Calculated properties

When carbon at an interstitial site near the interface of nitrided SiO2 with the polar basal faces of 4H-SiC (0.6 Å into the amorphous SiO2 from interface 2, the C face, (000-1), of 4H-SiC against nitrided SiO2, bonded to 1 C + 1 O at charge +2, bonded to 1 C + 1 O + 1 Si at charge -2) is calculated with hybrid DFT (HSE06) (remark: one site in one model; a metastable level; includes a wider rearrangement of the stack; this method missed its lab check; includes rebonding), the vertical +2-to-+1 level measured from the valence band maximum of 4H-SiC is 2.10 eV, the ionic relaxation energy in charge state +1 after a vertical transition from charge state +2 is 1.51 eV and the total mass-weighted displacement, +2/+1 is 6.4 amu^½ Å.